## carbon interstitial near the interface of nitrided SiO2 on polar 4H-SiC surfaces, 5.5 Å into the amorphous SiO2 from interface 1, the Si face, (0001), of 4H-SiC against nitrided SiO2, bonded to 1 O + 1 Si at charge +2, bonded to 1 O + 2 Si at charge -1
r²SCAN results
remark: one site in one model; one charge is only metastable; includes a wider rearrangement of the stack; the defect moves or rebonds away from this site; the same calculation in HSE06 missed its lab check
ε(0/-1) − E_VBM, 4H-SiC: 2.92 eV